Simulation summary

Calculations on ZrGeSi2O8 (space group P3) with optB88-vdW yield a mean electron mass of 0.95 m_e.

Calculations on MnCoGe (space group Pnma, no. 62) with CHGNet 0.3.0 (machine-learned potential) yield a volume of 13.1 Å³/atom.